DFT results

* Si(110) surface with all other surface sites capped by H, reaction Si3H8(g) → SiH(SiH3)2* + H* (dissociative adsorption) at two bonded surface atoms (bare Si and bare Si), lateral cell area of 1.25 nm²: r2SCAN+rVV10 ZPE shift of the forward reaction barrier, from the adsorbed state -0.02 eV, zero-point correction to ETS, with the separated reactants as the zero of energy 0.00 eV, ZPE contribution to the adsorption energy of the precursor state before reaction 0.03 eV, ZPE(product) − ZPE(separated reactants) 0.07 eV
* bare amorphous InGaZnO4, reaction Hf(NMe2)3* → Hf(NMe2)2* + NMe2* (further dissociation; following Hf(NMe2)4 → Hf(NMe2)3* + NMe2*; the grafted Hf is bonded to two O of the surface), lateral cell area of 1.16 nm²: r2SCAN+rVV10 (remark: one patch of a glass that a learned potential made; other bonds change too) zero-point correction to the activation barrier (from an intermediate) -0.01 eV
* hydrogen-covered Si(001)-(2×1) surface, apart from the reaction site, with one tin atom directly underneath that site, reaction SiHCl3(g) → SiHCl2* + Cl* (dissociative adsorption) at the two atoms of one dimer (bare Si and bare Si), lateral cell area of 2.36 nm²: r2SCAN+rVV10 ZPE shift of the forward reaction barrier, from the adsorbed state -0.01 eV, zero-point correction to ETS, with the separated reactants as the zero of energy 0.00 eV, ZPE contribution to the adsorption energy of the precursor state before reaction 0.01 eV, ZPE(product) − ZPE(separated reactants) 0.03 eV
* α-cristobalite SiO2(101) with 4.9 single silanols per nm², reaction O-H* + SiMe2(NMe2)2 → O-SiMe(NMe2)2* + CH4 (first ligand exchange), 1.63 nm² cell: r2SCAN+rVV10 ZPE shift of the forward reaction barrier, from the adsorbed state -0.04 eV, zero-point correction to ETS, with the separated reactants as the zero of energy -0.05 eV, ZPE contribution to the adsorption energy of the precursor state before reaction -0.01 eV, change in zero-point energy from the separated reactants to the separated products -0.05 eV
* Ge(110) surface covered with adsorbed chlorine, reaction GeH4(g) + Cl* → GeH3* + HCl(g) (exchange with a surface group; the two bonds swap partners) at a surface Ge atom, lateral cell area of 1.36 nm²: r2SCAN+rVV10 (remark: includes the strain of a crowded layer) ZPE shift of the forward reaction barrier, from the adsorbed state -0.06 eV, zero-point correction to ETS, with the separated reactants as the zero of energy -0.04 eV, ZPE contribution to the adsorption energy of the precursor state before reaction 0.02 eV, change in zero-point energy from the separated reactants to the separated products -0.01 eV
* otherwise clean Si(001)-2×1 with one Ge atom substituted at the nearest equivalent top-layer site that is not bonded to the site, reaction H* + H* → H2(g) (recombinative desorption) at neighbouring atoms of two dimers in one row (Si-H and Si-H), lateral cell area of 2.36 nm²: r2SCAN+rVV10 (remark: a bare dimer is flat rather than buckled in some state) ZPE correction to the barrier -0.10 eV, zero-point correction to ΔE_rxn, to the separated products -0.16 eV
* hydroxylated monoclinic ZrO2(001) with 7.5 bridging OH/nm², reaction O-H* + AlMe2Cl → O-AlMeCl* + CH4 (first ligand exchange), lateral cell area of 1.07 nm²: r2SCAN+rVV10 ZPE shift of the forward reaction barrier, from the adsorbed state -0.09 eV, zero-point correction to ETS, with the separated reactants as the zero of energy -0.02 eV, ZPE contribution to the adsorption energy of the precursor state before reaction 0.06 eV, change in zero-point energy from the separated reactants to the separated products 0.03 eV
* Cl-covered Si(001)-2×1, with one P atom just under the site, reaction SiCl2(g) + Cl* → SiCl3* (insertion in a surface bond) at a surface Si atom, 2.36 nm² cell: r2SCAN+rVV10 ZPE correction to Ea (initial state of the path as reference) 0.01 eV, zero-point correction to ETS, with the separated reactants as the zero of energy 0.02 eV, ZPE contribution to the adsorption energy of the precursor state before reaction 0.04 eV, ZPE(product) − ZPE(separated reactants) 0.06 eV
* AlN(10-10), outermost Al atoms each bonded to one NH2, outermost N atoms each bonded to one H, reaction N-AlCl2* + N2H4 → N-AlCl(NHNH2)* + HCl (co-reactant's ligand exchange; following N-H* + AlCl3 → N-AlCl2* + HCl; the grafted Al is bonded to one N and two NH2 of the surface), lateral cell area of 0.93 nm²: r2SCAN+rVV10 ZPE shift of the forward reaction barrier, from the adsorbed state 0.03 eV, zero-point correction to ETS, with the separated reactants as the zero of energy 0.10 eV, ZPE contribution to the adsorption energy of the precursor state before reaction 0.07 eV, change in zero-point energy from the separated reactants to the separated products -0.13 eV
* hydroxylated monoclinic HfO2(-111), with 2.3 terminal OH and 2.3 bridging OH per nm², reaction O-H* + (O)2Hf(C5H5)(NMe2)* → (O)3Hf(C5H5)* + HNMe2 (later ligand exchange; following O-H* + HfCp(NMe2)3 → O-Hf(C5H5)(NMe2)2* + HNMe2 and then O-H* + O-Hf(C5H5)(NMe2)2* → (O)2Hf(C5H5)(NMe2)* + HNMe2; the grafted Hf is bonded to three O of the surface), 1.31 nm² cell: r2SCAN+rVV10 ZPE correction to the barrier -0.13 eV, zero-point correction to ΔE_rxn, to the separated products -0.05 eV
* otherwise H-covered 4H-SiC(000-1) with bilayer steps, reaction SiCl4(g) → SiCl3* + Cl* (dissociative adsorption; SiCl3 goes to the C atom and Cl to the Si atom) at an atom of a step's edge and the lower terrace's nearest (bare Si and bare C), 2.62 nm² cell: r2SCAN+rVV10 ZPE shift of the forward reaction barrier, from the adsorbed state 0.03 eV, zero-point correction to ETS, with the separated reactants as the zero of energy 0.03 eV, ZPE contribution to the adsorption energy of the precursor state before reaction 0.01 eV, ZPE(product) − ZPE(separated reactants) 0.03 eV
* NH2/NH-terminated β-Si3N4(0001) (6.0 NH2 nm⁻², 6.0 NH nm⁻²), reaction N-H* + Ru(EtCp)2 → N-Ru(EtCp)* + EtCpH (first ligand exchange), lateral cell area of 1.50 nm²: r2SCAN+rVV10 ZPE shift of the forward reaction barrier, from the adsorbed state -0.15 eV, zero-point correction to ETS, with the separated reactants as the zero of energy -0.14 eV, ZPE contribution to the adsorption energy of the precursor state before reaction 0.01 eV, change in zero-point energy from the separated reactants to the separated products -0.04 eV